## Si, complex of interstitial Ni and a substitutional N atom, μ_tot(q = +1) = 0 μB, μ_tot(q = 0) = 1 μB, q = 0 in a metastable atomic configuration
HISS results
remark: a lower electronic state was found; other motions may carry the capture; such barriers missed their lab check, and real ones can be far lower
electron capture barrier from Marcus theory (initial charge state +1): 0.18 eV

## AlN, N-site O, μ_tot(q = 0) = 1 μB, μ_tot(q = -1) = 0 μB
r2SCAN results
remark: one charge is never the lowest (negative U); one vibration describes it poorly; from an extrapolated curve; such barriers missed their lab check, and real ones can be far lower
electron capture barrier from Marcus theory (initial charge state 0): 0.18 eV
Eb (Marcus), hole capture, q = -1: 1.76 eV

## monoclinic Ga2O3, O interstitial, μ_tot(q = -1) = 1 μB, μ_tot(q = -2) = 0 μB, q = -2 in a metastable atomic configuration
r2SCAN results
remark: one charge is never the lowest (negative U); a lower electronic state was found; the carrier changes its orbital on the way; the host also self-traps holes; such barriers missed their lab check, and real ones can be far lower
Eb (Marcus), hole capture, q = -2: 0.04 eV

## GaAs, Ga-site Sb, μ_tot(q = +2) = 0 μB, μ_tot(q = +1) = 1 μB
HISS results
remark: such barriers missed their lab check, and real ones can be far lower
electron capture barrier from Marcus theory (initial charge state +2): 0.33 eV
classical hole capture barrier at charge +1 from the configuration coordinate diagram: 0.89 eV
Eb (Marcus), hole capture, q = +1: 0.79 eV

## bixbyite In2O3, complex of an O interstitial and interstitial H, μ_tot(q = 0) = 1 μB, μ_tot(q = -1) = 0 μB
DD-r2SCAN results
remark: one charge is never the lowest (negative U); the host also self-traps holes; such barriers missed their lab check, and real ones can be far lower
Eb (Marcus), hole capture, q = -1: 0.12 eV

## InP, In-on-P antisite defect, μ_tot(q = +1) = 3 μB, μ_tot(q = 0) = 2 μB
HISS results
remark: such barriers missed their lab check, and real ones can be far lower
electron capture barrier from Marcus theory (initial charge state +1): 0.33 eV
classical hole capture barrier at charge 0 from the configuration coordinate diagram: 0.39 eV
Eb (Marcus), hole capture, q = 0: 0.26 eV

## cubic Y2O3 (Ia-3), Si on Y's site, on the Y site with 6 O neighbours at a mean 2.28 Å, net spin 0 μB at charge +1 and 1 μB at charge 0
DD-r2SCAN results
remark: one charge is never the lowest (negative U); the carrier changes its orbital on the way; such barriers missed their lab check, and real ones can be far lower
electron capture barrier from Marcus theory (initial charge state +1): 0.00 eV

## zinc-blende SiGe (F-43m), B on Ge's site next to a vacancy of Ge, an ordered alloy, net spin 1 μB at charge 0 and 0 μB at charge -1
HISS results
remark: the same atoms are lower as another defect; the spin is unsure; a lower electronic state was found; other motions may carry the capture; such barriers missed their lab check, and real ones can be far lower
electron capture barrier from Marcus theory (initial charge state 0): 0.08 eV

## ZnO, complex of a vacancy on the O sublattice and Zn-site Mg, μ_tot(q = +1) = 1 μB, μ_tot(q = 0) = 0 μB
r2SCAN results
remark: one charge is never the lowest (negative U); the pair isn't bound at some charges; from an extrapolated curve; such barriers missed their lab check, and real ones can be far lower
electron capture barrier from Marcus theory (initial charge state +1): 0.01 eV
classical hole capture barrier at charge 0 from the configuration coordinate diagram: 0.04 eV
Eb (Marcus), hole capture, q = 0: 0.04 eV

## hexagonal La2O3, La-site Bi, μ_tot(q = +1) = 1 μB, μ_tot(q = 0) = 0 μB
HISS results
remark: one charge is never the lowest (negative U); the host also self-traps holes; such barriers missed their lab check, and real ones can be far lower
Eb (Marcus), hole capture, q = 0: 0.02 eV

## m-ZrO2, interstitial C, μ_tot(q = +4) = 0 μB, μ_tot(q = +3) = 1 μB, q = +4 in a metastable atomic configuration
r2SCAN results
remark: one charge is never the lowest (negative U); such barriers missed their lab check, and real ones can be far lower
electron capture barrier from Marcus theory (initial charge state +4): 0.01 eV

## HfZrO4 (Pc), Hf-site Ti, μ_tot(q = 0) = 0 μB, μ_tot(q = -1) = 1 μB
r2SCAN results
remark: such barriers missed their lab check, and real ones can be far lower
electron capture barrier from Marcus theory (initial charge state 0): 0.02 eV

## rutile TiO2, Ti-site Zn, μ_tot(q = -1) = 1 μB, μ_tot(q = -2) = 0 μB
HSE06 results
remark: one charge is never the lowest (negative U); depends on the cell's size; from an extrapolated curve; such barriers missed their lab check, and real ones can be far lower
electron capture barrier from Marcus theory (initial charge state -1): 0.53 eV

## low quartz (SiO2), complex of interstitial H and Si-site Al, μ_tot(q = 0) = 0 μB, μ_tot(q = -1) = 1 μB
HISS results
remark: one charge is never the lowest (negative U); other motions may carry the capture; one vibration describes it poorly; the carrier changes its orbital on the way; from an extrapolated curve; such barriers missed their lab check, and real ones can be far lower
Eb (Marcus), hole capture, q = -1: 0.42 eV

## baddeleyite-type HfO2, complex of an O interstitial and interstitial H, μ_tot(q = -2) = 1 μB, μ_tot(q = -3) = 0 μB, q = -3 in a metastable atomic configuration
DD-r2SCAN results
remark: one charge is never the lowest (negative U); the pair isn't bound at some charges; the carrier changes its orbital on the way; one vibration describes it poorly; the host also self-traps holes; from an extrapolated curve; such barriers missed their lab check, and real ones can be far lower
Eb (Marcus), hole capture, q = -3: 0.05 eV

## α-Al2O3 (R-3c), complex of interstitial H and Al-site Hf, μ_tot(q = +2) = 0 μB, μ_tot(q = +1) = 1 μB, q = +1 in a metastable atomic configuration
HSE06 results
remark: one charge is never the lowest (negative U); the pair isn't bound at some charges; such barriers missed their lab check, and real ones can be far lower
electron capture barrier from Marcus theory (initial charge state +2): 0.02 eV